We ran rev-vdW-DF2 on a bilayer of α-In2Se3-type Ga2Se3 (fourfold side down) in AbBcA AcCbA stacking (site order: bottom to top, uppercase = anion) (remark: not checked against measurements; rough, as the gap is nearly or fully closed; sensitive to the choice of valence shells) and found that its energy relative to AbBcA BaAcB stacking is 77.95 meV per unit cell and its d$_{int}$ (distance between the layers' facing atomic planes) is 3.854 Å.
We ran rev-vdW-DF2 on a bilayer of α-In2Se3 (fourfold side down) midway between AbBcA BaAcB and AbBcA CbBaC stacking (site order: bottom to top, uppercase = anion) (remark: not checked against measurements; rough, as the gap is nearly or fully closed; a layer's own planes slip at some shifts, so it may keep its form only by symmetry; sensitive to the choice of valence shells) and found that its energy relative to AbBcA BaAcB stacking is 21.31 meV per unit cell and its d$_{int}$ (distance between the layers' facing atomic planes) is 3.113 Å.
We ran HSE06-D3(BJ) on r2SCAN+rVV10 geometries on a bilayer of α-In2Se3-type Ga2S3 (fourfold side down) in AbBcA CbBaC stacking (site order: bottom to top, uppercase = anion) (remark: not checked against measurements; sensitive to the layer spacing, which this method didn't relax) and found that its energy relative to AbBcA BaAcB stacking is 2.03 meV per unit cell.